First-principles data

crystal, symmetry, system, functional, remark, result
Sc4Ag2InAl, "R-3m, No. 166", "neutral Sc vacancy (next to 4 Ag, 1 Al, 3 In and 6 Sc), 32-atom host supercell, chemical potentials taken from the elemental phases", HSE06, doubtful: it includes the strain energy of another functional's geometry, formation energy 1.96 eV
SrPb3V2O8, "Amm2, No. 38", -, r2SCAN, -, enthalpy of formation -2.14 eV atom⁻¹
CrIr2Pd(11-20) surface, "R-3m, No. 166", film thickness 8.0 Å, MS-B86bl, -, electronic density of states near the Fermi level (within about 0.2 eV) 0.942 states/eV per atom
Cs2HfBrI5, "I4mm, No. 107", "substitutional Rb on the Cs site, 1 in every 8 substituted", r2SCAN, -, a 8.316 angstrom; unit cell dimension c 11.53 angstrom; mean dopant–neighbour distance over the 12 closest atoms 4.112 angstrom; per-atom volume change ΔV/V_0 -0.502 %
Pt8TeSe7, "R3m, No. 160", -, vdW-DF-cx, doubtful: it includes the strain energy of another functional's geometry, enthalpy of formation -0.15 eV atom⁻¹
Rb3Ag3As2, "R-3m, No. 166", -, PET-MAD-S 1.6+D3(BJ) (machine-learned potential), -, bulk modulus B_0 26 GPa
La3Pt3P2(010) surface, "Cmcm, No. 63", film thickness 11.0 Å, PBEsol, -, electronic density of states near the Fermi level (within about 0.2 eV) 0.525 states/eV per atom
Ta2Ru3Co3, "P-4m2, No. 115", "substitutional Pt on the Co site (next to 4 Co, 4 Ru and 4 Ta), 1 in every 12 substituted", BLYP, -, electronic density of states near the Fermi level (within about 0.4 eV) 1.076 states/eV per atom